crystal	symmetry	case	method	remark	result
C18H10S4	P-1, #2	-	r2SCAN+D3(BJ)	doubtful	hole eff. mass (directional harmonic avg.) 2.103 m_e
LiCN (lithium cyanide)	Pnma, #62	applied [001]–[010] shear of +1.2%	r²SCAN	doubtful	hole eff. mass (directional harmonic avg.) 6.732 m_e
rutile stannic oxide	P42/mnm, #136	-2.25% (100) biaxial strain	r²SCAN	-	hole eff. mass (directional harmonic avg.) 1.615 m_e; elastic strain energy 11.56 meV atom⁻¹; half-trace of the in-plane stress tensor (compression negative) -6.482 GPa
C6H7NTe3	P21/m, #11	-	r2SCAN+D3(BJ)	doubtful: the gap is so narrow that the bands may be inverted	hole eff. mass (directional harmonic avg.) 0.553 m_e
ZnAs2Te	R3m, #160	+1% (0001) biaxial strain, out-of-plane dimension fixed	r2SCAN+D3(BJ)	-	hole eff. mass (directional harmonic avg.) 0.275 m_e; elastic strain energy 1.880 meV atom⁻¹; half-trace of the in-plane stress tensor (compression negative) 1.289 GPa
C4H10N4S2	P21/c	-	r2SCAN+D3(BJ)	-	hole eff. mass (directional harmonic avg.) 2.340 m_e
LiCa2AgCl6	R3, #146	2 GPa	LAK	doubtful	hole eff. mass (directional harmonic avg.) 3.989 m_e
Ca2UCdO6	Fm-3m, #225	-	GGA-PBEsol	doubtful	hole eff. mass (directional harmonic avg.) 1.097 m_e
C22H12N2O2S	P-1, #2	0.5 GPa	r2SCAN+D3(BJ)	doubtful: the cell isn't fully relaxed	hole eff. mass (directional harmonic avg.) 5.528 m_e
epsilon-molybdic oxide	-	applied [100]–[010] shear of +3%	vdW-DF-C09	-	hole eff. mass (directional harmonic avg.) 1.628 m_e; elastic strain energy 2.376 meV atom⁻¹; τ 2.083 GPa
Cs2SCl2Br4	I4/mmm, #139	-	r²SCAN	doubtful	hole eff. mass (directional harmonic avg.) 1.115 m_e
C10H10O4Te2	P-1, #2	1.5 GPa	r2SCAN+D3(BJ)	-	hole eff. mass (directional harmonic avg.) 0.958 m_e
AlIn3Ge4O14	R-3m, #166	-	GGA-PBEsol	-	hole eff. mass (directional harmonic avg.) 2.091 m_e
BeMg4Se3Te2	Imm2	-	r²SCAN	doubtful	hole eff. mass (directional harmonic avg.) 0.798 m_e
CBrAs	R3m, #160	-1.5% (0001) biaxial strain	rVV10	-	hole eff. mass (directional harmonic avg.) 0.863 m_e; elastic strain energy 0.935 meV atom⁻¹; half-trace of the in-plane stress tensor (compression negative) -0.368 GPa
C6H8Cl2N2Ni	P2/c, #13	-	SOGGA	doubtful	hole eff. mass (directional harmonic avg.) 2.404 m_e
CHN5O3	Cc, #9	uniaxial [001] strain of -0.8%	r2SCAN+D3(BJ)	doubtful	hole eff. mass (directional harmonic avg.) 4.040 m_e
zircon-type gadolinium orthovanadate	-	-	r²SCAN	doubtful	hole eff. mass (directional harmonic avg.) 6.499 m_e
Li3AuS2	R32, #155	-	SG4	doubtful	hole eff. mass (directional harmonic avg.) 2.824 m_e
scheelite-type PbWO4	I41/a	+1% uniaxial strain along [001], other dimensions held	GGA-PBEsol	-	hole eff. mass (directional harmonic avg.) 1.431 m_e; elastic strain energy 0.233 meV atom⁻¹; σ_uniaxial (tensile > 0) 0.922 GPa
C4H10	P21/c	-	r2SCAN+D3(BJ)	doubtful	hole eff. mass (directional harmonic avg.) 3.319 m_e
MgBe3Se4	P-43m, #215	-1.5% (001) biaxial strain	TASK	-	hole eff. mass (directional harmonic avg.) 0.513 m_e
BaBi2HfO6	R3, #146	applied [0001]–[1-100] shear of +1.5%	GGA-PBEsol	doubtful	hole eff. mass (directional harmonic avg.) 1.777 m_e
InGa2Al3As6	P3m1, #156	uniaxial [11-20] strain of +0.8%	GGA-PBEsol	-	hole eff. mass (directional harmonic avg.) 0.192 m_e; elastic strain energy 0.451 meV atom⁻¹; σ_uniaxial (tensile > 0) 0.783 GPa